Calculated properties

Within HISS, Ba2Pd3 (space group #71) is found to have a DOS within ~0.2 eV of E_F of 0.188 states/eV per atom. CaHg2Zn2S5 (space group #160) was studied in PET-MAD-S 1.6 (machine-learned potential) (remark: without LO-TO splitting), where its ω_max(Γ) equals 357 cm^-1.